DFT results

MoSe8WZr2 (space group No. 6), superlattice period 1 + 1 by v2-sregTM => density of states within about 0.4 eV of the Fermi energy 0.554 states/eV per atom
TaRuSi (space group P-6m2) by TPSS => density of states within about 0.4 eV of the Fermi energy 0.543 states/eV per atom
PbPt6Sn (space group No. 225), superlattice period 1 + 1 by LAK => density of states within about 0.4 eV of the Fermi energy 0.338 states/eV per atom
MoTi8V (space group No. 83), superlattice period 1 + 1 by revTPSS => density of states within about 0.4 eV of the Fermi energy 1.743 states/eV per atom